Ag2Cu2Al in R3m, (11-20) surface, 5.6 Å film by DFT (PBEsol) => surface energy 1.25 J m-2
monoclinic Ti4MoN5(100) surface in C2/m, film 4.3 angstroms in thickness by DFT (PBEsol) => surface energy 3.07 J m-2
gamma-Ni(110) surface, film 18.4 angstroms in thickness by DFT (PBEsol) => surface energy 2.70 J m-2 [experimental value: Ni (Fm-3m): mean surface energy 2.28 J/m²]
sphalerite ZnSe(110) surface, film 8.1 angstroms in thickness by MACE-MPA-0+D3(BJ) (machine-learned potential) => surface energy 0.55 J m-2 [experimental value: surface energy 0.6 J/m² ((110) face, fracture energy, fracture experiments)]